DFT results

Formula  Case  Theory  Isotropic ¹³C hyperfine coupling constant [MHz]  Anisotropic ¹³C HFC A_aniso (A∥ = A_iso + 2A_aniso) [MHz]  ∫(ρ↑ − ρ↓) dV over the atom's Voronoi cell [electrons]
4H-SiC  B on the C site paired with B on the Si site, 4H polytype, charge -1, spin 1/2, on the hexagonal site of Si and the quasi-cubic site of C, about Cs symmetry, nucleus: C with 1 B at 1.70 Å and 3 Si at 1.89 to 1.91 Å, 2.94 Å from the atom with the most spin  PBEsol on HSE06 geometries  7.28  4.62  0.044